Simulation summary

Task: estimate the r²SCAN+rVV10 result for V2O5 [C2/m].
Answer: lattice thermal conductivity along the a axis at 300 K from the Boltzmann transport equation with r2SCAN 6.65 W/m·K, lattice thermal conductivity along the b axis at 300 K (BTE, r2SCAN) 11.76 W/m·K, c-axis lattice thermal conductivity at 300 K from the Boltzmann transport equation with r2SCAN 3.97 W/m·K, MFP below which phonons contribute 50% of κ_lat at 300 K (r²SCAN, BTE) 23.7 nm, average lattice thermal conductivity κL at 300 K without isotope scattering (Boltzmann transport equation, r2SCAN) 7.47 W/m·K and four-phonon scattering rate of heat-carrying phonons normalized to their total rate at 300 K (Boltzmann equation, r2SCAN functional) 12.0 %
Experimentally, V2O5 (Pmmn) has a thermal conductivity of 4.4 W/(m K) (298 K).

Q: What does r²SCAN give for Rh3SnGe2 [P-62m] (non-spin-polarized)?
A: The volume per atom is 17.1 A^3/atom.

Task: estimate the Boltzmann equation in PET-MAD, on a structure that the potential relaxed and DFT didn't result for Cs3KAg2Si3Te9 [P213] (temperature: 300).
Answer: mean frequency-normalised phonon linewidth at 300 K from MLIP-based Boltzmann transport 13.64 %

Q: What does r²SCAN give for CoZn3 [I4/mmm] (remark: the magnetic order is undecided)?
A: The net spin moment is 0.00 Bohr magnetons per atom.

Q: What does r²SCAN+rVV10 give for Be3PoTe2 [P3m1]?
A: The total (electronic + ionic) dielectric constant used for polaron modeling is 8.6 and the average energy of the polar LO modes is 60 meV.

Task: estimate the r²SCAN result for YInTe2 [R-3m].
Answer: mass per unit volume 5.59 g/cc, energy above the convex hull of competing phases 22 meV per atom and E_coh per atom 3.92 eV/atom

Q: What does GGA-PBEsol give for Dy2CuAg [Fm-3m]?
A: The mass per unit volume is 9.66 g/cc and the DOS at EF is 0.53 per eV per atom.

Q: What does r²SCAN give for the (01-12) surface of Y3NiRh2 [P-3m1] (no spin)?
A: The surface energy is 1.29 J m-2.

Q: What does strained cells' levels (r²SCAN, without spin-orbit coupling) give for SnSe2 [I-42d] (temperature: 900, bands: hse06, carriers: holes, doping: 19)?
A: The DP constant for holes is 1.7 eV.

Q: What does Boltzmann equation in r²SCAN give for NaSi2P3 [Cmc21] (temperature: 300)?
A: The directionally averaged lattice contribution to the thermal conductivity at 300 K (DFT, r2SCAN) is 4.79 W/m·K, the smallest principal value of the lattice thermal conductivity tensor at 300 K from the Boltzmann transport equation with r²SCAN is 4.12 W/m·K, the κL anisotropy (max/min) at 300 K from the r²SCAN phonon BTE is 1.33, the average phonon linewidth-to-frequency ratio at 300 K from the Boltzmann transport equation with r2SCAN is 2.35 % and the off-diagonal fraction κOD/κL at 300 K (BTE, r2SCAN) is 6.09 %.

Task: estimate the r²SCAN result for MgGa2O4 [Imma].
Answer: modulus of rigidity (G) 99 GPa and Young's modulus (Y) 252 GPa

Task: estimate the r²SCAN result for beta1-Cu3Al.
Answer: modulus of rigidity (G) 43 GPa

Q: What does r²SCAN+rVV10 give for TlSe-type In0.5Ga0.5Se [I4/mcm]?
A: The net spin moment is 0.00 Bohr magnetons per atom.

Q: What does r²SCAN+rVV10 give for MgGe2Sb2Se2 [R-3m]?
A: The formation energy from the elements is -0.42 eV/atom.

Task: estimate the r²SCAN result for Ba3W2O9 [R-3c].
Answer: formation energy from the elements -2.92 eV/atom

Task: estimate the r²SCAN result for the (11-20) BeGeF6 surface [R-3].
Answer: surface energy 0.34 J m-2

Task: estimate the r²SCAN result for the (211) HgAl2SiSb4 surface [I-42m] (remark: may be polar).
Answer: surface energy 0.65 J m-2

Task: estimate the r²SCAN+rVV10 result for Ba3N2 [R-3c].
Answer: net spin moment 0.00 Bohr magnetons per atom

Task: estimate the r²SCAN result for V6IrSi [P-4m2].
Answer: theoretical band-gap energy 0.00 eV

Task: estimate the HSE result for AlGe8Sb [Imm2].
Answer: theoretical band-gap energy 0.64 eV

Q: What does r²SCAN give for the (0001) ScMnCo4Al2 surface [R-3m]?
A: The surface energy is 1.96 J m-2.

Task: estimate the r²SCAN+U result for KBaCuO3 [Pbca].
Answer: formation energy from the elements -1.65 eV/atom

Task: estimate the Boltzmann equation in r²SCAN result for Ag2SiTe3 [Cc] (temperature: 300).
Answer: average phonon linewidth-to-frequency ratio at 300 K from the Boltzmann transport equation with r2SCAN 8.79 %

Task: estimate the Meep, on r²SCAN with the gap of HSE06 result for orthorhombic PbO.
Answer: wire-grid PER at 248 nm 52.8 dB and 248 nm transmittance as a wire-grid polarizer 41 %